Within r2SCAN and r2SCAN+rVV10, AgCd2AlSe4 [I-42m, no. 121] is found to have a clamped-ion dielectric permittivity ε(∞) of 6.30, an ionic dielectric constant of 3.00, an index of refraction of 2.51, a birefringence of 0.030, a R (below E_g) of 0.185 and an electronic polarisability of 32.1 Å³ per formula unit.